Calculated properties

compound	space group	system	theory	formation energy [eV per atom]
ordered Cd0.25Mg0.75Se0.5S0.5	Cm, No. 8	1/1 SL	PBE+D4	-1.19